First-principles data

Compound & Space group & Case & Functional & Remark & Result & experiment \\
\hline
rucklidgeite (PbBi$_2$Te$_4$) & - & - & rVV10 & - & electron band mass 0.10 m_0 & - \\
TiO$_2$ & No. 152 & - & GGA-PBE & - & calculated density 2.201 g/cm³; nearest-neighbor distance averaged over all atoms 1.819 angstrom; unit cell dimension a 5.749 angstrom; lattice constant c 6.316 angstrom; mean nearest-neighbour (NN) distance of titanium for a coordination number of 4 1.819 angstrom & TiO2 (tetragonal): density = 4.25 g/cm³ (theoretical (fully dense)) \\
GaBP2 & P3m1 & - & PET-MAD-S 1.6 (machine-learned potential) & - & isotropic shear modulus μ (Hill approximation) 80.72 GPa; polycrystalline Young's modulus (Hill) 195.3 GPa; elastic constant C$_{11}$ 212.9 GPa; elastic constant C$_{12}$ 56.65 GPa; elastic constant C$_{13}$ 43.40 GPa; elastic constant C$_{33}$ 305.9 GPa & - \\
VMn$_7$CN & No. 123 & - & r²SCAN & doubtful: it includes the strain energy of another functional's geometry & formation energy per atom 0.10 eV per atom & - \\
beta-InSe & No. 194 & In-site Ge, 1 out of 16 & PBE+D3(BJ) & doubtful: the moment doesn't fit the electron count, so bands are partly filled on this k-mesh & total spin magnetic moment of the cell 0.761 μB; maximum local spin moment 0.093 μB & - \\
wurtzite CuCl & No. 186 & (11$\bar{2}$0) surface, 3.7 Å slab & PBE+D3(BJ) & - & computed electronic band gap 1.69 eV & bulk CuCl (sphalerite, F-43m): band gap = 3.4 eV (4.2 K, direct) \\
In2GaTe3 & Immm & - & MACE-MPA-0 (machine-learned potential) & - & bulk modulus B 40 GPa & - \\
geikielite (MgTiO$_3$) & No. 148 & (0001) surface, 13.9 Å slab & SevenNet-l3i5 (machine-learned potential) & - & E$_{surf}$ 1.00 J/m2 & - \\
RuMoSr$_{2}$Ba$_{2}$O$_{8}$ & Amm2 & neutral barium vacancy (V$_\text{Ba}$) (site 1 of 2), 28-atom cell, from the pure elements & r²SCAN & doubtful: it includes the strain energy of another functional's geometry & defect formation enthalpy ΔH$_f$ 5.12 eV & - \\
Ga2CO & R3m & (11-20) surface, 6.6 Å film & GGA-PBE & - & electron affinity χ 5.05 eV & - \\
TiNbSi$_4$ & No. 22 & - & r²SCAN & - & density of states within about 0.4 eV of the Fermi energy 0.263 states/eV per atom & - \\
Ti$_2$GaAs$_3$ & No. 187 & (11$\bar{2}$0) surface, 3.6 Å slab & GGA-PBE & - & density of states within about 0.2 eV of the Fermi energy 1.033 states/eV per atom & - \\